Simulation summary

[optB88-vdW] AlLiSe4Ti (space group I-4, No. 82): E_form = -1.09 eV/atom